Computed values

ScInO₃ [R32, No. 155]; GGA-PBEsol (remark: doubtful); orientationally averaged effective hole mass (harmonic average): 1.394 mₑ
Bi₅Sb₃Se₁₂ [Pm, No. 6]; r2SCAN+rVV10; orientationally averaged effective hole mass (harmonic average): 1.411 mₑ
K₂TaNbO₆ [P4mm, No. 99]; GGA-PBE (remark: doubtful); orientationally averaged effective hole mass (harmonic average): 1.536 mₑ
MgTiO3 [C2/c]; PW91 (remark: doubtful); orientationally averaged effective hole mass (harmonic average): 3.316 mₑ